Computed values

Mo₄CaBaO₈ (Amm2, no. 38), +1.2% uniaxial strain along [001] by r²SCAN → calculated band gap 0.00 eV